DFT results

bare Co(0001) versus methylated amorphous SiO2 (a model of SiOCH), with 2.8 Si-CH3 and 1.4 OH per nm², initial uptake of bis(ethylcyclopentadienyl)ruthenium after the inhibitor bis(dimethylamino)dimethylsilane (100 Pa; a layer with a one-molecule gap in each cell wherever it stays, which leaves Co(0001) and SiOCH with none), p_precursor = 10 Pa / transition-state theory on rev-vdW-DF2//r²SCAN+rVV10 (no better than guessing on published processes) (remark: this method missed its lab check on sticking probabilities; first steps on ideal surfaces, not a film's selectivity; one patch of a glass that a learned potential made; the slab may have a lower form; this approach missed its lab check on selectivity; uptake on Co(0001) may be too high; uptake on SiOCH may be too high) / log10 of the uptake rate ratio of Co(0001) to SiOCH at 250 °C 16.6 / log10 of the uptake rate ratio of Co(0001) to SiOCH at 350 °C 13.3